## AsCs2LiO4 (Cmc21)
DFT-r2SCAN results
frequency ω of the strongest infrared-active mode: 804 cm^-1
integrated intensity of the strongest infrared absorption band: 583 km/mol
summed IR intensity ΣI_IR: 3155 km/mol
frequency of the highest polar LO mode: 852 cm^-1